Calculated properties

Calculations on NaMgBO3 [C2/c] with r²SCAN shifted to the HSE06 gap yield a direct absorption edge (α = 1 μm⁻¹) of 6.94 eV, a theoretical blueshift of the absorption onset from the bandgap of 1.28 eV, a direct absorption edge (α = 10 μm⁻¹) of 8.06 eV, a direct-transition absorption coefficient α(589 nm) of 0.00 per μm and an ideal solar conversion efficiency of a 0.5 micron thick PV cell without phonon-assisted absorption of 0.0 %.